## monoclinic hafnia [P2$_{1}$/c, #14], O interstitial, charge -1, spin 1/2, about C1 symmetry, nucleus: Hf with 7 O at 2.05 to 2.25 Å, 3.17 Å from the atom with the most spin
HSE06 results
remark: this charge is never the stable one; the isotropic part lacks core polarization
isotropic ¹⁷⁷Hf hyperfine coupling a: -10.6 MHz
axial ¹⁷⁷Hf hyperfine coupling b (A∥ = a + 2b): -0.38 MHz